amorphous SiO₂ with 4.1×10¹⁴ OH/cm², (cyclopentadienyl)tris(dimethylamido)hafnium adsorbed on a full inhibitor layer of butyl(dimethylamino)dimethylsilane (bound by SiMe2(nBu)(NMe2) + H* → SiC6H15* + C2H7N; 2.1 per nm²), less one molecule per cell,, 1.45 nm² surface unit cell, gas-phase pressure of 10 Pa | transition-state theory on rev-vdW-DF2//r2SCAN+rVV10 (remark: not checked against measurements; one patch of a glass that a learned potential made; the slab has a lower form; with estimated vibrations) | log10 of the fractional coverage of physisorbed or chemisorbed intact molecules in equilibrium with the gas at 250 °C, not counting reactions -7.0